Q: What does rVV10 give for MoSTe in Cm, monoclinic (uniaxial ε_[010] = +3%, ε⊥ = 0) (remark: without LO-TO splitting)?
A: The highest-frequency Γ mode without LO–TO splitting is 379 cm-1.